tetragonal (P42/nmc) Hf$_{0.5}$Zr$_{0.5}$O$_2$ doped with 6.25 at.% Si (cation basis), clamped to the polar phase's (111) plane at -3% biaxial strain, in its own lowest orientation, one quasi-random Hf15Zr15Si2O64 cell by DFT (PBEsol) (remark: not checked against measurements; the tetragonal cell is distorted, and is tetragonal only on average) -> calculated band gap (counting any defect levels) 4.10 eV
antipolar o-ZrO$_2$ (Pbca) with 3.12% Ba cation substitution compensated by 1.56% vacancies on the O sublattice, clamped to the polar phase's (111) plane at -3% biaxial strain, in its own lowest orientation, one quasi-random Zr31BaO63 cell by HSE06 on r2SCAN+rVV10 geometries (remark: not checked against measurements) -> calculated band gap (counting any defect levels) 5.31 eV
Sr-site-substituted SrTiO$_3$ in the perovskite structure (1 Ba per 4 f.u.), (001) film at -2% biaxial strain, space group Cmm2 by DD-PBE0 on r2SCAN+rVV10 geometries (remark: not checked against measurements; for one orientation of the dopants; its symmetry isn't settled) -> calculated band gap 3.43 eV
AlN (wurtzite), Er content 25% of cation sites, stress-free, one quasi-random Al36Er12N48 cell by DFT (PBEsol) (remark: the same calculation in HSE06 missed its lab check; 4f levels left out) -> calculated band gap (counting any defect levels) 2.99 eV
ZB GaN containing 4.17% calcium and 2.08% tantalum (cation basis), stress-free, one quasi-random Ga45Ca2TaN48 cell by r2SCAN meta-GGA (remark: the same calculation in HSE06 missed its lab check) -> calculated band gap (counting any defect levels) 1.57 eV
Li/Si co-substituted wurtzite GaN with cation-site fractions of 4.17% Li and 8.33% Si, stress-free, one quasi-random Ga42Si4Li2N48 cell by HSE06 hybrid DFT (remark: this method missed its lab check) -> calculated band gap (counting any defect levels) 2.85 eV
Pca2₁ Hf$_{0.5}$Zr$_{0.5}$O$_2$ with 6.25% Ce on the cation sites, clamped to the polar phase's (001) plane at -1% biaxial strain, in its own lowest orientation, one quasi-random Hf15Zr15Ce2O64 cell by HSE06 on r2SCAN+rVV10 geometries (remark: not checked against measurements) -> calculated band gap (counting any defect levels) 4.07 eV
wurtzite GaN with Sc on 25% of the cation sites, stress-free, one quasi-random Ga36Sc12N48 cell by HSE06 on r2SCAN+rVV10 geometries (remark: this method missed its lab check) -> calculated band gap (counting any defect levels) 3.66 eV
SrZrO$_3$ perovskite, (001) film at 0% biaxial strain, space group Pnma by HSE06 on r2SCAN+rVV10 geometries (remark: not checked against measurements) -> calculated band gap 5.35 eV
antipolar orthorhombic (Pbca) HfO2 with Ce on 6.25% of the cation sites, with the dopants filling adjacent cation planes in turn, normal to the polar phase's c axis, stress-free, Hf30Ce2O64 cell by HSE06 on r2SCAN+rVV10 geometries (remark: not checked against measurements) -> calculated band gap (counting any defect levels) 4.11 eV
wurtzite-type GaN doped with beryllium on 4.17% of the cation sites and oxygen on 4.17% of the anion sites, stress-free, one quasi-random Ga46Be2N46O2 cell by HSE06 on r2SCAN+rVV10 geometries (remark: this method missed its lab check) -> calculated band gap (counting any defect levels) 3.31 eV
rutile TiO$_2$ supercell (16 formula units) containing 1 oxygen vacancy and 2 Al substituting for Ti, lowest arrangement found, (110) film clamped to the lattice of RuO2, space group Cm by r2SCAN+rVV10 (remark: not checked against measurements; the rutile cell can't hold a distortion that may lower it; for one orientation of the dopants) -> calculated band gap 2.47 eV